BiPb (P2₁/m) by PBEsol => minimum interatomic distance 3.189 Å
W₂NbSi₆ (C2/m) by PBE => minimum interatomic distance 2.639 Å
brannerite-type V₂CdO₆ by PBEsol => minimum interatomic distance 1.681 Å
Al₃InAs₄ (Cm) by PBEsol => minimum interatomic distance 2.434 Å